When the reaction MeSO3H → CH3O3S* + H* (by C-H scission; MeSO3H = methanesulfonic acid) on clean Ru(0001) surface (1.01 nm² cell) is calculated with rev-vdW-DF2//r2SCAN+rVV10 (remark: r2SCAN+rVV10 missed its lab check on barriers), the TS energy relative to separated reactants is -0.23 eV.

We ran r2SCAN+rVV10 on the reaction [C2H5S]* + Hf(NMe2)4 → NMe2* + [C2H5S]Hf(NMe2)3 (Hf(NMe2)4 = tetrakis(dimethylamido)hafnium) at a full inhibitor layer of diethyl disulfide (bound by Et2S2 → 2 C2H5S*; 2.7 per nm²), less one molecule per cell, on bare W(110) (1.48 nm² cell) (remark: not checked against measurements; an unconfirmed saddle) and found that its TS energy relative to separated reactants is -0.22 eV and its Ea from the adsorbed state is 0.70 eV.

When the reaction Ru(tmm)(CO)3 → Ru(tmm)(CO)2* + CO (Ru(tmm)(CO)3 = tricarbonyl(trimethylenemethane)ruthenium) at a full inhibitor layer of (dimethylamino)trimethylsilane (bound by SiMe3(NMe2) + H* → SiC3H9* + C2H7N; 3.1 per nm²) on hydroxylated monoclinic HfO2(-111), with 2.3 terminal OH and 2.3 bridging OH per nm² (1.31 nm² cell) is calculated with optB88-vdW//r2SCAN+rVV10 (remark: not checked against measurements; from a constrained structure, not a true saddle), the TS energy relative to separated reactants is 4.32 eV, the Ea from the adsorbed state is 4.87 eV and the ETS(inhibited) − ETS(uninhibited), each at its best site is 3.82 eV.

When the reaction Ru(tmm)(CO)3 → Ru(tmm)(CO)2* + CO* (Ru(tmm)(CO)3 = tricarbonyl(trimethylenemethane)ruthenium) at a full inhibitor layer of diethyl sulfide (bound by Et2S → C2H5S* + C2H5*; 2.2 per nm²) on pristine TiN(100) (1.78 nm² cell) is calculated with rev-vdW-DF2//r2SCAN+rVV10 (remark: not checked against measurements; a higher saddle may lie on the way; an unconfirmed saddle; other bonds change too), the TS energy relative to separated reactants is 1.27 eV and the ETS(inhibited) − ETS(uninhibited), each at its best site is 1.57 eV.